First-principles data

At the DFT (r2SCAN) level, La2CuSn3 (space group Cm) shows a ρλ figure of merit along the worst transport axis of 42.2 ×10⁻¹⁶ Ω m² and a current spin polarization of 8 %. According to r2SCAN+rVV10, KScIn2Cl6 (space group R-3) has an in-plane (ab) electron effective mass of 5.4 m_0 and an effective electron mass in the c direction of 3.2 m_0. According to r2SCAN+rVV10, C10H10Cl2N2O2 (space group P21) has a splitting of the top two valence bands of 0.00 eV. At the DFT (r2SCAN) level, tetragonal NaGdPd2F8 (space group I422) shows a V_zz(Na) of 0.52 ×10²¹ V/m², a Na-site field-gradient asymmetry parameter of 0.00, a modulus of the sodium nuclear quadrupole coupling e²Qq/h of 1.30 MHz, a highest Na NQR frequency of 0.651 MHz, a V_zz(Gd) of 12.5 ×10²¹ V/m² and a Gd-site field-gradient asymmetry parameter of 0.00. At the DFT (r2SCAN) level, orthorhombic Nd2Co2SiC (space group Immm) shows an elastic stiffness C44 of 19.1 GPa, an elastic stiffness C55 of 23.4 GPa and an elastic stiffness C66 of 55.7 GPa. At the DFT (r2SCAN) level, L12 Fe3Ga shows a modulus of rigidity of 62.0 GPa, an E of 166 GPa, a Poisson ratio (ν) of 0.34, a crystal density of 8.16 g/cm^3, a hydrostatic bulk modulus of 175 GPa and an elastic anisotropy index Aᵁ of 6.3. At the DFT (r2SCAN) level, tetragonal Pd7SnAs2 (space group I4/mmm) shows a ρλ figure of merit along the worst transport axis of 23.1 ×10⁻¹⁶ Ω m². According to DFT (r2SCAN), orthorhombic Ac2PtO4 (space group Cmce) has a m_e* of 2.20 m_0.